DFT results

With r2SCAN meta-GGA, we obtain for orthorhombic NiPdRhS4 (nickel palladium rhodium sulfide) (Imma) a plasma frequency of 2.83 eV, a rms Fermi velocity of 3.24 ×10⁵ m/s, a resistivity times mean free path of 21.4 ×10⁻¹⁶ Ω m², a lowest plasma frequency of 2.47 eV, a highest plasma frequency of 3.24 eV and a resistivity times mean free path along best axis of 16.5 ×10⁻¹⁶ Ω m².

Calculations on Rb4Au2AsP (Amm2) with r²SCAN+rVV10 yield an electrons per atom (filled shells, As 4p) of 4.5, a band centre from the valence band top (filled shells, As 4p) of -1.65 eV, an electrons per atom (filled shells, P 3p) of 4.4 and a band centre from the valence band top (filled shells, P 3p) of -1.84 eV.

Calculations on orthorhombic KCuZrF7 (potassium copper zirconium fluoride) (Cmcm) with r²SCAN+U yield a largest spin moment within a sphere of 0.80 μB and a best other order less best altermagnet of -22 meV per magnetic atom.

With r2SCAN meta-GGA, we obtain for rhombohedral intermetallic Au6GaSn (R-3) a mean Bader charge (Au) of -0.28 e, a mean Bader charge (Ga) of 0.82 e and a mean Bader charge (Sn) of 0.88 e.

With r2SCAN meta-GGA, we obtain for orthorhombic intermetallic Zr6PdZn5 (Immm) (remark: metallic, and in good metals electrons carry most of the heat) a bulk over shear modulus of 3.16, a longitudinal sound speed of 4.76 km/s, a transverse sound speed of 2.24 km/s, a mean sound speed of 2.52 km/s, a Debye temperature of 284 K and a minimum lattice thermal conductivity of 0.74 W/(m K).

With r2SCAN meta-GGA, we obtain for hexagonal intermetallic LaPtGa (P-6m2) a states at Fermi level with spin-orbit coupling of 0.62 per eV per atom.

With r²SCAN+rVV10, we obtain for Ti2TaSe6 (P-31m) a states at the Fermi level of 0.41 per eV per atom.

Calculations on orthorhombic intermetallic Sr2RhCu2 (Immm) with r2SCAN meta-GGA yield a permittivity at 633 nm (ε1) of -2.6 and a permittivity at 633 nm (ε2) of 13.

With r2SCAN meta-GGA, we obtain for trigonal FrNO2 (P3_121) an electron mass (in the ab plane) of 5.6 m_e and an electron mass (along c) of 9.2 m_e.

Calculations on VMoB2 (Amm2) with r2SCAN meta-GGA yield a reflectance (450 nm) of 45 %, a reflectance (550 nm) of 54 %, a reflectance (633 nm) of 56 % and a reflectance (650 nm) of 56 %.

Calculations on hexagonal Li3Ta7O19 (lithium tantalum oxide) (P6_3/m) with r²SCAN shifted to the HSE06 gap yield a refractive index at long wavelengths of 2.13, an electronic permittivity of 4.55, a refractive index at 589 nm of 2.19, a birefringence at long wavelengths of 0.047, a birefringence at 589 nm of 0.057 and a Abbe number of 28.

Calculations on RbTi2Cl7 (P21/m) with r²SCAN+U+rVV10 yield a net moment of 0.00 μB/atom.